Calculated properties

Within WC, InRh$_2$Nb$_2$Sb (space group I$\bar{4}$2d) is found to have a computed band gap of 0.23 eV.
Within HSE, the (010) surface of Ca3Sc2HfAs6 (space group C2/m) (5.9 Å film) is found to have a computed band gap of 0.00 eV.
Within HLE17, Al$_3$RhIr$_2$Zr$_3$ (space group P$\bar{6}$2m) is found to have a computed band gap of 0.00 eV.
Ir$_2$Mg$_2$Si (space group P4/mbm) was studied in GGA-PBEsol, where its computed band gap equals 0.00 eV.
an AlLaSi$_2$(11$\bar{2}$0) slab (space group P$\bar{3}$m1) (6.2 Å film) was studied in HISS+SOC, where its computed band gap equals 0.00 eV.
Within vdW-DF3-opt1, SnAg$_4$Sb (space group P4/mmm) is found to have a computed band gap of 0.00 eV.
Within LDA, Al$_2$Ga$_3$N$_3$As$_2$ (space group Cm) is found to have a computed band gap of 0.00 eV.
The (110) surface of Rb2RhCo2S4 (space group Fmmm) (9.8 Å film) was studied in LDA (remark: doubtful: the gap is so narrow that the bands may be crossed or inverted), where its computed band gap equals 0.07 eV.
Within optB88-vdW, the (100) surface of Pd3Se (space group Cmcm) (7.7 Å film) is found to have a computed band gap of 0.00 eV.
A (100) surface slab of Pt$_3$Nb (about 9 Å thick, with Ni for the outermost Pt) was studied in HSE, where its computed band gap equals 0.00 eV.
Within HSE, BiAlO3 (space group Pcca) is found to have a computed band gap of 3.54 eV.
Within HSE, Ru$_6$NbTi$_5$ (space group Immm) is found to have a computed band gap of 0.00 eV.
an AlNb$_4$C$_2$P(11$\bar{2}$0) slab (space group P$\bar{6}$m2) (7.9 Å film) was studied in HSE, where its computed band gap equals 0.00 eV.
Within PBEsol+SOC, Ni$_4$CoMnMg$_2$N$_2$ (space group I4/mmm) (remark: not the ground state) is found to have a computed band gap of 0.00 eV.
Within r2SCAN+rVV10, CoLaSb$_2$ (space group P4/nmm) is found to have a computed band gap of 0.00 eV.
A (10$\bar{1}$0) surface slab of Cu$_2$ScMg (about 11 Å thick (on the ordered crystal's own axes), with Pd for the outermost Cu) was studied in r²SCAN, where its computed band gap equals 0.00 eV.
ordered W$_{0.75}$Mo$_{0.25}$C (space group P$\bar{6}$m2) was studied in HSE, where its computed band gap equals 0.00 eV.
Within mTASK, ordered Sn$_{0.5}$Si$_{3.5}$C (space group Cm) is found to have a computed band gap of 0.18 eV.
Within HISS, an AlGa$_8$Ni$_6$(0001) slab (space group R$\bar{3}$) (9.7 Å film) is found to have a computed band gap of 0.00 eV.
BiInCs$_2$I$_6$ (space group Fm$\bar{3}$m) was studied in mBJ, where its computed band gap equals 0.72 eV.
The (001) surface of Ba5P4 (space group Cmce) (16.7 Å film) was studied in HSE12s, where its computed band gap equals 1.13 eV.
a B19′ TiNi(001) slab (9.3 Å film) was studied in rMS-RPBEl, where its computed band gap equals 0.00 eV. In experiments on bulk TiNi (martensite, P21/m), the band gap is 0 eV (metallic, no gap).
Within optB88-vdW, a C54-titanium disilicide(110) slab (6.2 Å film) is found to have a computed band gap of 0.00 eV. In the lab, bulk TiSi2 (face-centred orthorhombic, Fddd) shows a band gap of 0 eV (a metal, no gap).
RuNiCu2 (space group R3m) was studied in HSE, where its computed band gap equals 0.00 eV.